Computed values

r2SCAN+rVV10 gives C6H6MnO6S in Pnma a magnetization M of 0.00 μ_B/atom.

DFT (r2SCAN) predicts that Rb2MoAs2O9 in P-1 has a formation enthalpy of -1.81 eV per atom.